ScMnSi (Pnma); HISS; net moment 1.27 μB/atom
FeCo2Pt5Ni2 (P2/m); r2SCAN; lowest optical phonon at the zone centre (negative if imaginary) 47.07 cm⁻¹